Computed values

1. aqueous [Bi(C3H4N2)(H2O)7]³⁺ ion, dodecahedral, singlet, ligand bound by 1 ring N, protonated at ring N; ligand, in any protonation state: pyrazole: B3LYP-D4/C-PCM with 12 explicit outer waters mean bond length from Bi to the ligand's ring N 2.470 Å, mean bond length from Bi to water 2.557 Å, number of hydrogen bonds donated to the outer waters 14, number of hydrogen bonds accepted from the outer waters 4